| Crystal | Theory | Remark | Ea relative to separately adsorbed reactants [eV] |
|---|---|---|---|
| elementary step CH2CHCCH2O* + O* → CHCHCCH2O* + OH* on Ru(10-15) | RPBE//rev-vdW-DF2 | - | 1.67 |
| surface reaction Mo(OH)(ads) + H(ads) → Mo(ads) + H2O(ads) on Mo(111) | rev-vdW-DF2 | this method missed its lab check; the saddle is only one stage's, and another may be higher; DFT didn't follow the whole path | 1.84 |